Calculated properties

At the PW91 level, In2GaAs2Sb [I4mm] (remark: doubtful: it includes the strain energy of another functional's geometry) shows a formation energy of 0.0 eV/atom.
According to MACE-MPA-0 (machine-learned potential), orthorhombic Fe9AuSn2 [#65] has a formation energy of 0.1 eV/atom.
At the DFT-PBE level, Mo2Ta2CN3 [P3m1] shows a formation energy of -0.6 eV/atom.
At the DFT-r2SCAN level, tetragonal Ba2InNbO6 [#123] shows a formation energy of -2.8 eV/atom.
According to MACE-MPA-0 (machine-learned potential), rhombohedral SrAl2TiO6 [#155] has a formation energy of -2.9 eV/atom.
At the DFT-r2SCAN level, tetragonal ZrV4N5 [#139] (remark: doubtful: it includes the strain energy of another functional's geometry) shows a formation energy of -1.3 eV/atom.
According to rev-vdW-DF2, orthorhombic TiNb [#65] (remark: doubtful: it includes the strain energy of another functional's geometry) has a formation energy of 0.0 eV/atom.
At the DFT-PBE level, tetragonal La4Pd3O10 [#139] (remark: doubtful: it includes the strain energy of another functional's geometry) shows a formation energy of -1.9 eV/atom.